First-principles data

Within transition-state theory on HSE06-D3(BJ)//r2SCAN+rVV10, the reaction O-H* + CoCp2 → O-Co(C5H5)* + CpH (CoCp2 = bis(cyclopentadienyl)cobalt) at a full inhibitor layer of (dimethylamino)trimethylsilane (bound by SiMe3(NMe2) + H* → SiC3H9* + C2H7N; 2.8 per nm²) on amorphous SiO2 with 4.1 OH per nm² (1.45 nm² cell, gas at 10 Pa) (remark: not checked against measurements; a higher saddle may lie on the way; a spectator ligand has slipped on or left its metal; from a constrained structure, not a true saddle; one patch of a glass that a learned potential made; the slab has a lower form; with estimated vibrations) is found to have a log10 of the net rate per site in s⁻¹, ignoring competing reactions (150 °C) of -34.6, a log10 of the net rate per site in s⁻¹, ignoring competing reactions (250 °C) of -28.2 and a log10 of the net rate per site in s⁻¹, ignoring competing reactions (350 °C) of -23.8.